Computed values

BrHOSr (space group C2/m, no. 12), (010) surface plane, 6.4 Å thick layer
functional: r²SCAN
ionization energy: 5.91 eV

In2ZrCl6 (space group C2/m), (001) surface, 17.2 Å film
functional: PBEsol
ionization energy: 6.67 eV

CdGeN2 (space group I-42d, no. 122), (110) surface plane, 5.2 Å thick layer
functional: HSE06
ionization energy: 6.10 eV

Ag2CdSiSeTe3 (space group Cm), (010) surface, 4.4 Å film
functional: PBEsol
ionization energy: 5.18 eV

PtGeS (space group Pca21), (010) surface, 11.8 Å film
functional: r²SCAN
ionization energy: 5.51 eV

AgRb2S4Ta (space group Fddd, no. 70), (010) surface plane, 13.5 Å thick layer
functional: r²SCAN
ionization energy: 5.00 eV

Hf2S5SeTi, neutral Se_S defect (site 2 of 5) in a sheet, 27-atom simulation cell
functional: r2SCAN+D3(BJ)-ATM
ionization energy: 6.23 eV

Bi2Cs2HgRb2 (space group R-3m, no. 166), (11-20) surface plane, 6.4 Å thick layer
functional: HSE06
ionization energy: 2.38 eV

B4PAs2Sb (space group Cm), (010) surface, 5.1 Å film
functional: HISS+SOC
ionization energy: 6.07 eV

NaP, (001) thin film, slab thickness of about 10 Å
functional: HSE06
ionization energy: 2.95 eV

CrGaSe3 (space group Cmc2_1, no. 36), ultrathin sheet, thickness 1 layer
functional: SOGGA
ionization energy: 5.49 eV

Li2O (space group P4_2/mnm, no. 136), (001) surface plane, 4.6 Å thick layer
functional: PBEsol
ionization energy: 4.68 eV

Hg5SeTe4 (space group I-4, no. 82), (100) surface plane, 15.3 Å thick layer
functional: HSE06
ionization energy: 5.59 eV

Cs5H4Br (space group C2/m), (010) surface, 9.1 Å film
functional: HSE06
ionization energy: 3.81 eV

AuCoF6, Ni substituting for Co in a sheet, 1 in 4
functional: vdW-DF-cx
ionization energy: 7.82 eV

ClI2InPb, ultrathin sheet
functional: PBEsol
ionization energy: 5.52 eV

TlHBr2, (100) film, about 7 Å thick (on the ordered crystal's own axes), with I for the outermost Br
functional: WC
ionization energy: 5.79 eV

GeO4Sr2 (space group Fddd, no. 70), (010) surface plane, 13.0 Å thick layer
functional: HSE06
ionization energy: 6.25 eV

Fr2MoOCl5 (space group I4mm), (100) surface, 14.5 Å film
functional: BEEF-vdW
ionization energy: 5.74 eV

F5K4Rb, (110) thin film, parent-cubic {321} orientation, thickness of about 11 Å, with replacement of the outermost potassium by thallium
functional: PBEsol
ionization energy: 6.20 eV

HgK2Te2 (space group C2/m, no. 12), (010) surface plane, 3.5 Å thick layer
functional: r2SCAN+D3(BJ)-ATM
ionization energy: 4.66 eV

AgCl6Rb2Rh (space group Fm-3m, no. 225), (110) surface plane, 7.0 Å thick layer
functional: r²SCAN
ionization energy: 6.23 eV

S3Ta2 (space group P2_1/m, no. 11), (110) surface plane, 11.4 Å thick layer
functional: HSE06
remark: doubtful: this k-mesh is coarse for a metal
ionization energy: 3.38 eV

Cl5CoLa4 (space group C2/m, no. 12), (100) surface plane, 16.0 Å thick layer
functional: LDA
ionization energy: 2.90 eV